[B3LYP-D4/C-PCM] aqueous-phase Si–N bond breaking by H3PO4 in silicon nitride modeled by the Si(NHSiH3)F2-NHSiH3 cluster, 3 further explicit waters, etchant at 1 mol/L, associative path (remark: this method missed its lab check; ωB97M-V's Si-N barriers are far below those from measured etch rates): ΔG(lower → upper point) at T = 25 °C using the barrier-determining pair from ωB97M-V = 34.2 kJ/mol
[B3LYP-D4/C-PCM] Si-Si scission by HF(aq) (Si model cluster: SiH(SiH3)2-SiH3), 3 further explicit waters, etchant at 1 mol/L, direct path with no adduct (remark: this method missed its lab check): ΔG(lower → upper point) at T = 25 °C using the barrier-determining pair from ωB97M-V = 138.3 kJ/mol
[B3LYP-D4/C-PCM] the aqueous cleavage of the Si-Ge bond of Si(GeH3)(OH)2-GeH3 (a cluster model of SiGe) by HCl, 3 further explicit waters, etchant at 1 mol/L, its parts already together, direct path with no adduct (remark: this method missed its lab check; ωB97M-V's barriers for Ge and SiGe are far above those from measured etch rates): ΔG(lower → upper point) at T = 25 °C using the barrier-determining pair from ωB97M-V = 106.5 kJ/mol
[B3LYP-D4/C-PCM] the aqueous cleavage of the In-Sb bond of In(OH)2(H2O)-SbH2 (a cluster model of InSb) by H3PO4, 3 further explicit waters, etchant at 1 mol/L, a path on which the metal first binds the new group (remark: this method missed its lab check; the metal has fewer neighbors than in many solids, so may react far more easily than its film; the metal may hold too few waters; ωB97M-V's barriers on metals are below measured ones): ΔG(lower → upper point) at T = 25 °C using the barrier-determining pair from ωB97M-V = 124.0 kJ/mol
[B3LYP-D4/C-PCM] the aqueous cleavage of the Si-C bond of Si(CH3)2(OH)-CH3 (a cluster model of a low-k organosilicate) by HF, 3 further explicit waters, etchant at 1 mol/L, dissociative path (remark: this method missed its lab check): ΔG(lower → upper point) at T = 25 °C using the barrier-determining pair from ωB97M-V = 156.1 kJ/mol
[B3LYP-D4/C-PCM] aqueous cleavage of the Si-O bond of Si(OH)2-O in the ring Si(OH)2O(Si(OH)2O)3 (a cluster model of SiO2) by H3PO4, 3 further explicit waters, etchant at 1 mol/L, associative path (remark: this method missed its lab check): ΔG(lower → upper point) at T = 25 °C using the barrier-determining pair from ωB97M-V = 78.6 kJ/mol
[B3LYP-D4/C-PCM] aqueous GeCl3-OGeH3 + HF + H3O⁺ reaction (Ge–O cleavage, GeO2 cluster model), 3 further explicit waters, etchant at 1 mol/L, its parts already together, associative path (remark: this method missed its lab check): ΔG(lower → upper point) at T = 25 °C using the barrier-determining pair from ωB97M-V = 49.3 kJ/mol
[B3LYP-D4/C-PCM] the aqueous cleavage of the Ta-N bond of TaO(OH)2-NHTaO(OH)2 (a cluster model of the oxidised surface of a nitride of Ta) by acid hydrolysis with H3O⁺, 3 further explicit waters, etchant at 1 mol/L, hydrolysis (remark: this method missed its lab check; the metal has fewer neighbors than in many solids, so may react far more easily than its film; the metal may hold too few waters; ωB97M-V's barriers on metals are below measured ones; forms with a further bridge, which can be much lower, were left out): ΔG(lower → upper point) at T = 25 °C using the barrier-determining pair from ωB97M-V = 33.6 kJ/mol
[B3LYP-D4/C-PCM] scission by aqueous HF2⁻ of the Hf–N bond in a Hf(OH)3-NHHf(OH)3 cluster modeling the oxidized surface of hafnium nitride, 3 further explicit waters, etchant at 1 mol/L, a path on which the metal first binds the new group (remark: this method missed its lab check; the metal has fewer neighbors than in many solids, so may react far more easily than its film; the metal may hold too few waters; ωB97M-V's barriers on metals are below measured ones; forms with a further bridge, which can be much lower, were left out): ΔG(lower → upper point) at T = 25 °C using the barrier-determining pair from ωB97M-V = 81.1 kJ/mol
[B3LYP-D4/C-PCM] silicon–hydrogen bond scission in SiF3-H on reaction with OH⁻ under aqueous conditions, 3 further explicit waters, etchant at 1 mol/L, associative path (remark: this method missed its lab check): ΔG(lower → upper point) at T = 25 °C using the barrier-determining pair from ωB97M-V = 102.2 kJ/mol
[B3LYP-D4/C-PCM] aqueous Si(NH2)3-NHBH2 + HF + H3O⁺ reaction (Si–N cleavage, SiBN cluster model), 3 further explicit waters, etchant at 1 mol/L, its parts already together, associative path (remark: this method missed its lab check; probably overstates the barrier, as another protonated group would leave first; ωB97M-V's Si-N barriers are far below those from measured etch rates): ΔG(lower → upper point) at T = 25 °C using the barrier-determining pair from ωB97M-V = 113.8 kJ/mol
[B3LYP-D4/C-PCM] aqueous cleavage of the Si-O bond of Si(OH)2-O in the ring Si(OH)2O(Si(OH)2O)2 (a cluster model of strained SiO2) by H3PO4, 3 further explicit waters, etchant at 1 mol/L, associative path (remark: this method missed its lab check): ΔG(lower → upper point) at T = 25 °C using the barrier-determining pair from ωB97M-V = 55.3 kJ/mol